Calculated properties

[r2SCAN+D3(BJ)-ATM] ordered GaTe0.125Se0.625S0.25 [#6], neutral V_Ga defect (site 5 of 8), pure-element reservoirs, 32-atom supercell (remark: doubtful: it includes the strain energy of another functional's geometry): E_form = 2.66 eV